| Crystal | Space group | System | Method | Result |
|---|---|---|---|---|
| TaNb3As2P2 | Cm | - | r2SCAN | V/N 16.7 Å^3/atom |
| SrCu₂O₄ | I4₁/a, No. 88 | S(O) center, 1 out of 16 | HSE06 | a 6.065 Å; unit cell dimension c 9.512 Å; mean distance between the dopant and its 2 nearest neighbours 2.104 Å; volume change per atom 4.427 % |